* hexagonal C₂InV₄Zn (P6̄m2, no. 187): DFT (PBEsol) elastic stiffness c33 290.7 GPa, elastic stiffness c44 116.0 GPa, νH 0.218, vL (polycrystal) 6.943 km/s, aggregate shear-wave velocity VS 4.168 km/s, Debye temperature from elastic constants 594.7 K
* orthorhombic Mg₄MnSe₂Te₃ (Imm2, no. 44): r2SCAN meta-GGA (remark: not the ground state) largest single-site spin moment (m_max) 4.562 μ_B
* TiAu2 (P4/nmm): PET-MAD-S 1.6 (machine-learned potential) VRH shear modulus G 39.05 GPa, Hill-averaged Young's modulus 106.4 GPa, elastic stiffness c11 142.5 GPa, elastic stiffness c12 122.8 GPa, elastic stiffness c13 112.8 GPa, elastic stiffness c33 179.7 GPa
* monoclinic Ba₄GeS₄Se₄Si (Pm, no. 6): r2SCAN meta-GGA softest optical mode frequency at q = 0 (negative if unstable) 49.62 1/cm, mean electronic dielectric constant ε∞ 4.815, long-wavelength index of refraction (isotropic average) 2.194
* rhombohedral BIn₄P₅ (R3m, no. 160), keeping the Ga₄BP₅ lattice: DFT (PBEsol) (remark: without LO-TO splitting) ω_max(Γ) 817 1/cm
* hexagonal Hf₆NiSb₂ (P6̄2m, no. 189): PBEsol+DMFT largest screened d-shell local moment in the paramagnetic phase 0.056 μ_B, largest instantaneous d-electron local moment 1.079 μ_B, quasiparticle mass enhancement 1/Z 1.025
* tetragonal AlGaIn₂P₄ (I4̄2m, no. 121): PET-MAD-S 1.6 (machine-learned potential) mean atomic volume 22.9 A^3/atom
* GePdNi2Si2 (P4mm), on the lattice of PtPdNi2Si2: DFT (PBEsol) ρλ along the c-axis 9.273 10⁻¹⁶ Ω m²